Simulation summary

an isolated pair of neutral Zr and Lu atoms (lowest electronic state found, head-on collision, by centre-of-mass energy) was studied in scalar-relativistic r2SCAN (remark: not checked against measurements), where its r_min at 300 eV equals 0.930 Å, its r_min at 1000 eV equals 0.693 Å and its r_min at 3000 eV equals 0.513 Å.
Within DFT-r2SCAN, vacancy-assisted Ru migration in Mo2N in I4_1/amd, no. 141 (on Mo's site, paired with a vacancy of Mo) is found to have a Bader charge on Ru at the saddle point of 0.04 e, a m_Ru at the TS of 0.01 μ_B, a relaxation volume ΔV_rel at the transition state of -6.7 Å^3, a minimum Ru-N distance at the transition state of 2.12 Å and a minimum Ru-Mo distance at the transition state of 2.68 Å.
an isolated pair of neutral F and Sb atoms (lowest electronic state found, relative to the separate atoms) was studied in scalar-relativistic ωB97M-V (remark: not checked against measurements), where its interaction potential at an internuclear distance of 0.5 Å equals 915.7 eV, its interaction potential at an internuclear distance of 0.6 Å equals 514.3 eV, its interaction potential at an internuclear distance of 0.7 Å equals 306.3 eV, its interaction potential at an internuclear distance of 0.8 Å equals 192.0 eV, its interaction potential at an internuclear distance of 0.9 Å equals 123.0 eV and its interaction potential at an internuclear distance of 1 Å equals 74.85 eV.
Within PBEsol on rescaled r2SCAN geometries, a freestanding [10-10]-oriented nanowire, 0.45 nm in diameter, of NbSi2 in P6_222, no. 180 (9 atoms per repeat, as Nb3Si6, 300 K, current along the wire) (remark: not checked against measurements; partly reconstructed from the ideal cut; very sensitive to the Fermi level) is found to have a ballistic conductance at -0.2 eV relative to the Fermi level of 1.87 G₀, a ballistic conductance at -0.1 eV relative to the Fermi level of 2.31 G₀, a ballistic conductance at +0.1 eV relative to the Fermi level of 1.21 G₀ and a ballistic conductance at +0.2 eV relative to the Fermi level of 2.01 G₀.